Simulation summary

| Crystal | Space group | System | Method | Remark | Formation energy [eV per atom] | measured |
|---|---|---|---|---|---|---|
| orthorhombic NbSi4C5 | No. 44 | - | PBE | doubtful: it includes the strain energy of another functional's geometry | 0.0 | - |
| monoclinic ReSnTe4 | No. 10 | - | PBE | doubtful: it includes the strain energy of another functional's geometry | 0.1 | - |
| trigonal Sn8Ag3Au5 | No. 164 | - | PBE | - | -0.1 | - |
| B1 CdS | - | - | optB88-vdW | - | -0.7 | CdS (α, wurtzite, P63mc): formation enthalpy -34.5 kcal/mol (298 K) |
| hexagonal GaTaP | No. 189 | - | LDA | doubtful: it includes the strain energy of another functional's geometry | -0.3 | - |
| monoclinic Cu4CdZnO6 | No. 8 | - | PBE | - | -0.6 | - |
| monoclinic ordered Ta0.5Nb0.5C | No. 12 | C2/m order | PBE | - | -0.7 | - |
| hexagonal In3Au | No. 194 | - | PBEsol | - | 0.0 | - |